DFT results

monoclinic Co4Al13 (C2/m, no. 12) was studied in r2SCAN meta-GGA, where its states at the Fermi level equals 0.31 per eV per atom.